1. AlP (space group F-43m) doped with Te to 1.5×10²¹ cm⁻³ (6.25% substitution of P), periodic dopants in charge state q = 0, undoped lattice parameters from r2SCAN, w/o SOC: TASK on r2SCAN geometries (remark: not checked against measurements) Ω_cell × rms electron–dopant matrix element Mkk′ for k and k′ 1.15 Å⁻¹ apart at 0.00 eV from the band edge 110 eV Å³
2. Ti3SiC2 (P63/mmc), vacancy-mediated Pt diffusion, substituting for Si, as a complex with a vacant Si site: PBEsol on r2SCAN geometries (remark: the same calculation in r2SCAN missed its lab check; diffusion in real samples may be far faster) Ea for diffusion, equilibrium cv, vs. bulk Si 3.17 eV
3. uncovered Mo(110) substrate, one impact of a neutral 50 eV Ar atom, incidence along the surface normal, impact parameters of 1.56 Å and 1.68 Å with respect to two first-layer Mo atoms, surface temperature 0 K, depth counted downward from the top host atom: r2SCAN molecular dynamics (remark: one trajectory, not a mean) nearest-neighbor distance dNN of the projectile at 27.9 fs 1.74 Å, nearest-neighbor distance dNN of the projectile at 34.2 fs 1.64 Å, nearest-neighbor distance dNN of the projectile at 38.5 fs 1.46 Å, nearest-neighbor distance dNN of the projectile at 48.8 fs 2.31 Å, nearest-neighbor distance dNN of the projectile at 75.6 fs 2.43 Å, nearest-neighbor distance dNN of the projectile at 111.1 fs 3.50 Å
4. ZrF4 (β polymorph), (-111) surface, reaction Zr(HCOO)2* + F* + HCOOH(g) → Zr(HCOO)3* + HF(g) at a top Zr atom (originally bonded to 6 F), cell area 1.80 nm²: ωB97M-V//r2SCAN+rVV10 (remark: not checked against measurements) ligand uptake energy (negative = exothermic) -0.15 eV
5. B diffusion along the Σ13 symmetric tilt grain boundary of bcc W with boundary plane (510) and tilt axis [001]: RPBE (remark: the same calculation in r2SCAN missed its lab check) relative energy of substitutional B, referenced to the most stable B state there 2.49 eV, energy penalty for interstitial occupancy by B relative to its most stable state there 0.00 eV
6. gas-phase protolysis MnCp2 + CH3OH → Mn(CH3O)Cp + CpH: ωB97X-D3(BJ) (remark: a ground state's spin is unsure) reaction entropy ΔSr (298 K, 1 bar) 30.2 J/(mol K), zero-point energy correction to the reaction enthalpy -1.3 kJ mol⁻¹
7. production of OAc⁻ plus Cr(OAc)2 by dissociative attachment of a free electron to vapor-phase Cr(OAc)3: r2SCAN-D4//ωB97X-D3(BJ) (remark: not checked against measurements) thermodynamic threshold (T = 0 K) 0.83 eV
8. Ge(100)-(2×1), with one OH and one H on each dimer, and every OH on the same side of the row, reaction O-H* + ZnEt2 → O-ZnEt* + C2H6 (first ligand exchange), 1.28 nm² cell: transition-state theory on rev-vdW-DF2//r2SCAN+rVV10 (remark: r2SCAN+rVV10 missed its lab check on barriers) log10 of the rate coefficient in s⁻¹ for crossing the barrier out of the adsorbed state at 100 °C 3.5, log10 of the rate coefficient in s⁻¹ for crossing the barrier out of the adsorbed state at 200 °C 5.3, log10 of the rate coefficient in s⁻¹ for crossing the barrier out of the adsorbed state at 300 °C 6.5, log10 of the rate coefficient in s⁻¹ for crossing the barrier out of the adsorbed state at 400 °C 7.3
9. RuOF4 + SiHCl3 → RuO(SiCl3)F3 + HF (silylation, gas phase): transition-state theory with Eckart tunneling on r2SCAN-D4//ωB97X-D3(BJ) (remark: not checked against measurements) log10 of the bimolecular rate constant in cm³/(molecule·s) at 100 °C (high-pressure limit) -30.6, log10 of the bimolecular rate constant in cm³/(molecule·s) at 200 °C (high-pressure limit) -27.3, log10 of the bimolecular rate constant in cm³/(molecule·s) at 300 °C (high-pressure limit) -25.1, log10 of the bimolecular rate constant in cm³/(molecule·s) at 400 °C (high-pressure limit) -23.5
10. non-crystalline In–Ga–Zn oxide with [In]:[Ga]:[Zn] = 4:1:1, H atom (neighbours In at 1.84 Å (which has 5 O), In at 2.00 Å (5 O); nearest O at 2.66 and 2.83 Å) at an O vacancy holding one H (charge +1; as H on metal; the missing O was bonded to 3 In; nearest metals In at 2.1 Å, In at 2.2 Å, In at 2.9 Å, In at 3.7 Å and In at 3.7 Å): r²SCAN (remark: such values missed their lab check, which had only other elements; a learned potential made the glass; the sign means little, as η is near 1) nuclear quadrupole coupling constant C_Q of ²H 0.038 MHz, asymmetry parameter η of the electric field gradient tensor 0.90
11. zinc blende GaAs (F-43m), Te_As–Zn_Ga, charge 0, atom: As with 1 Zn at 2.41 Å and 3 Ga at 2.43 Å, 2.4 Å from the defect: PBEsol ΔSCF on r2SCAN geometries (remark: such values missed their lab check; one k-point can split like atoms by about 0.3 eV) As 3d core-level shift relative to the perfect crystal -0.23 eV
12. rock salt MgO, Fe_Mg, charge -1, spin 3/2, about D2h symmetry: HSE total spin population on the Fe atoms 2.85 electrons, total spin population on the Mg atoms -0.01 electrons, total spin population on the O atoms 0.15 electrons
13. reaction Ti(N(CH3)2)(NH3)(Cp)* → Ti(N(CH3)2)(Cp)* + NH3* on N/Ti-terminated TiN(100): r2SCAN+rVV10//rev-vdW-DF2 (remark: this method puts whole depositions too far uphill) reaction energy relative to isolated adsorbed species, without coadsorbate interactions -0.37 eV
14. beta-Si3N4, Ti_Si–V_N, defect charge +3, at the N position coordinated by 3 silicon atoms at 1.73 Å: r²SCAN average Bader charge of 3 N atoms 1.9 Å from the defect center -1.99 e, average Bader charge of 2 Si atoms 2.9 Å from the defect center 3.09 e, QTAIM charge of a single N atom 3.1 Å away from the defect centre -2.28 e, average Bader charge of 2 N atoms 3.2 Å from the defect center -2.30 e, average Bader charge of 2 Si atoms 3.3 Å from the defect center 3.08 e, QTAIM charge of a single N atom 3.3 Å away from the defect centre -2.27 e
15. a single Al adatom at an A step (with a square microfacet) of Zn(0001): RPBE (remark: the same calculation in r2SCAN+rVV10 missed its lab check on barriers; the adatom is metastable, as it's lower once it enters or rearranges the surface) Ea for hopping on the upper terrace 0.003 eV, ledge diffusion barrier, hopping at the foot of the step 0.163 eV, Ea for step descent by hopping (initial state at the upper step edge) 0.141 eV, saddle-point energy for hopping down the step relative to the terrace-diffusion saddle point 0.138 eV, step-descent barrier by exchange, from the upper step edge 0.003 eV, Ehrlich-Schwoebel (ES) barrier, exchange mechanism, as descent saddle minus terrace saddle 0.000 eV
16. non-crystalline In–Ga–Zn oxide with [In]:[Ga]:[Zn] = 2:1:3, In atom (bonded to 4 O; 3.23 Å from the defect) at an O vacancy (charge 0; the missing O was bonded to 3 In and 1 Zn; nearest metals In at 1.7 Å, Zn at 1.9 Å, In at 2.5 Å, In at 2.6 Å and In at 3.2 Å): r²SCAN (remark: not checked against measurements; a learned potential made the glass; includes a lasting rearrangement of the glass; with the core hole its sign may differ) initial-state indium 1s core-electron binding energy minus its mean value in the film without defects 0.36 eV, ΔEB(In 1s, initial state) with respect to the same site in the defect-free cell -0.17 eV